Q: What does r2SCAN give for a (1 1 4)-oriented surface of WMn2B4 (tungsten manganese boride) (Immm, orthorhombic)?
A: The work function Φ is 4.40 eV.

Task: estimate the r²SCAN+D4 result for GeSiSe3 (P2_1/c, monoclinic).
Answer: enthalpy of formation -0.37 eV per atom

Task: estimate the the study of a defect (r²SCAN+rVV10, against HSE06's band edges) result for the point defect Co_{i} in CuAu-ordered InGaSb2 (P-4m2, tetragonal).
Answer: E_form (mid-gap Fermi level, growth conditions favoring the defect) 2.02 eV and energy to form the interstitial from its elemental reservoir at a mid-gap Fermi level 1.86 eV

Q: What does r²SCAN+rVV10 give for MgCd4Se5 (magnesium cadmium selenide) (I-4, tetragonal)?
A: The enthalpy of formation is -0.87 eV per atom.

Q: What does r2SCAN give for the U-Pt compound UPt8 (I4/mmm, tetragonal)?
A: The bulk modulus K is 245 GPa.

Q: What does r2SCAN give for Al15Sn8WO32 (P1)?
A: The modulus of elasticity in shear is 34 GPa and the Young's modulus is 84 GPa.

Task: estimate the HSE06 result for TlPb2TaO6 (thallium lead tantalum oxide) (C2/m, monoclinic).
Answer: net spin moment 0.00 μ_B/atom

Q: What does r²SCAN+rVV10 give for Ni2MnTe3 (P63/mmc)?
A: The density is 7.59 g/cm^3, the energy relative to competing phases is 66 meV per atom, the cohesive energy of the solid is 3.73 eV per atom and the total DOS at the Fermi energy is 0.43 per eV per atom.

Task: estimate the r2SCAN result for a (3 1 0)-oriented surface of Sm-Ir-Ga compound Sm2Ir3Ga9 (Cmcm, orthorhombic).
Answer: surface energy γ 1.35 J/m2

Task: estimate the r²SCAN+rVV10 result for a neutral Cd vacancy in CsLuCdTe3 (Cmcm) (Cd-rich).
Answer: E_form 2.36 eV

Task: estimate the r2SCAN result for interstitial He in ZrOsP (Pnma).
Answer: binding energy of a single interstitial He atom -3.42 eV, volume change on inserting one He atom 5.6 Å^3 and ΔM_tot of the cell on adding one He atom 0.00 μ_B

Task: estimate the r²SCAN+rVV10 result for a (0 1 0)-oriented surface of Zr3S (zirconium sulfide) (Cmcm, orthorhombic).
Answer: work function Φ 3.65 eV

Task: estimate the r²SCAN+rVV10 result for Sb4Te3S3 (Pmc21).
Answer: bulk modulus K 26 GPa

Task: estimate the r²SCAN+rVV10 result for PaOs3 (Pm-3m).
Answer: modulus of elasticity in shear 119 GPa and Young's modulus 314 GPa

Task: estimate the HSE06 result for Gd8Lu7GaO24 (gadolinium lutetium gallium oxide) (P-1, triclinic).
Answer: calculated band gap 5.83 eV

Q: What does r2SCAN give for Hf3Os3GeAs2 (P-62m, hexagonal)?
A: The modulus of elasticity in shear is 103 GPa and the Young's modulus is 268 GPa.